At the r2SCAN+U level, Ca6MoO8 (I4/mmm) shows a rms displacement along one axis at 0 K (Ca) of 0.045 Å, a rms displacement along one axis at 0 K (Mo) of 0.031 Å and a rms displacement along one axis at 0 K (O) of 0.055 Å.
At the r2SCAN and r2SCAN+rVV10 level, ZnCd₄Se₅ (R3m) shows an electronic permittivity of 6.55, an ionic permittivity of 3.40, a refractive index of 2.56, a birefringence of 0.009, a reflectance below the gap of 0.192 and an electronic polarisability of 42.1 Å³ per formula unit.
According to r2SCAN, ScYO₃ (P6₃cm) (temp. 600 K) has a frequency below which heat is carried in 100 nm grains (50%) of 92 cm-1 and a frequency below which heat is carried in 100 nm grains (90%) of 240 cm-1.
At the r2SCAN+rVV10 and r2SCAN level, K4BeAs2 (R-3m) shows a strongest infrared line of 796 cm-1, a strongest infrared line's intensity of 506 km/mol, a total infrared intensity of 1132 km/mol and a highest polar longitudinal frequency of 810 cm-1.
According to r2SCAN, ordered Mg₀.₂₅Zn₀.₇₅O (Pmn2₁) has an elastic constant (C11) of 207 GPa, an elastic constant (C12) of 122 GPa, an elastic constant (C13) of 108 GPa, an elastic constant (C22) of 206 GPa, an elastic constant (C23) of 108 GPa and an elastic constant (C33) of 205 GPa.
At the HSE06 + SOC level, Cd2OTe (I-42d) shows a undoped Seebeck coefficient with scattering by density of states (300 K) of -614 μV/K, a undoped Seebeck coefficient with scattering by density of states (600 K) of -270 μV/K and a undoped Seebeck coefficient with scattering by density of states (900 K) of -168 μV/K.
At the HSE06 level, C₂H₂N₈O₃Pb (C2/c) shows an electronic permittivity of 3.50, a refractive index of 1.87, a birefringence of 0.351, a reflectance below the gap of 0.092 and an electronic polarisability of 18.1 Å³ per formula unit.
At the r2SCAN level, NaMgSO₄F (C2/c) shows an isochoric specific heat at 298 K of 0.849 J/(g K).
At the HSE06 + SOC level, holes in BaMg₂As₂O₈ (R3̄) shows a Seebeck coefficient at 300 K (doping 1e+18 per cm³) of 665 μV/K, a Seebeck coefficient at 300 K (doping 1e+19 per cm³) of 468 μV/K, a Seebeck coefficient at 300 K (doping 1e+20 per cm³) of 281 μV/K and a Seebeck coefficient at 300 K (doping 1e+21 per cm³) of 133 μV/K.
According to r2SCAN, HoSeO₃Cl (Pnma) (temp. 600 K) has a median speed (heat carriers along the worst direction) of 1.5 km/s and a median lifetime (heat carriers along the worst direction) of 4.1 ps.
At the r2SCAN level, Ba4As2O (I4mm) (remark: signs depend on the cell's orientation) shows a second-harmonic coefficient (d33) of 31.0 pm/V and a second-harmonic coefficient (d31) of -18.7 pm/V.
According to r2SCAN+rVV10, LuNaCl₄ (Pbcn) has a rms displacement along one axis at 298 K (Na) of 0.164 Å, a rms displacement along one axis at 298 K (Lu) of 0.130 Å and a rms displacement along one axis at 298 K (Cl) of 0.160 Å.